Calculated properties

* BaMgSn2Se6 (P2_12_12_1, #19): r2SCAN+rVV10 formation energy per atom -1.04 eV atom⁻¹
* Zn4PF5 (P21): r2SCAN+rVV10 formation energy per atom -2.00 eV atom⁻¹
* Sr2BiFeO6 (C2/m): r2SCAN+U largest atomic magnetic moment 3.95 Bohr magnetons, saturation magnetization 0.00 T, energy by which FM order is favored over the best competing order -87 meV per magnetic atom
* calcium magnesium oxide (CaMgO2) (P2_1/c, #14): r2SCAN calculated minimum vertical gap between the valence and conduction bands 3.96 eV
* ZrNbS3 (P1, #1): r2SCAN+rVV10 volume per atom 19.0 Å³/atom
* Sc2Mg3Co3 (R-3m): r2SCAN formation energy per atom -0.14 eV atom⁻¹
* TaReC(110) surface (P4/nmm, #129): r2SCAN E_surf 2.28 J/m2
* NiTeSe5 (P1, #1): r2SCAN+rVV10 volume per atom 25.0 Å³/atom